[r²SCAN linear response] TiVO3 [R-3, rhombohedral]: magnon bandwidth by linear response = 200 meV, Curie-Weiss temperature by linear response = -933 K, magnon speed by linear response = 64.6 km/s, mean-field Néel temperature by linear response = 926 K
[r²SCAN+rVV10] Li2AuBr3 [R-3m, rhombohedral]: volume = 23.4 Å³ per atom
[hybrid DFT (HSE06)] mercury telluride [Pnma, orthorhombic]: computed band gap = 1.09 eV; vs experiment: HgTe (F-43m): band gap 0.0 eV (300 K)
[optB86b-vdW] CsSnSb [P63mc, hexagonal]: computed band gap = 0.34 eV